First-principles data

[DD-r2SCAN] o-hafnium(IV) oxide [Pca21], C substituting for O paired with F substituting for O, in its lowest form at each charge (remark: not checked against measurements): lowest eigenvalue of the elastic dipole tensor in charge state -1, with the Fermi level at the VBM (positive for lattice expansion) = 4.0 eV, P_2 (principal elastic dipole components ordered P_1 ≤ P_2 ≤ P_3, positive = expansive), q = -1, E_F = E_VBM = 13.5 eV, highest principal component of the elastic dipole tensor, P_max (charge state -1, Fermi level at the valence band maximum, positive for expansion of the host) = 15.3 eV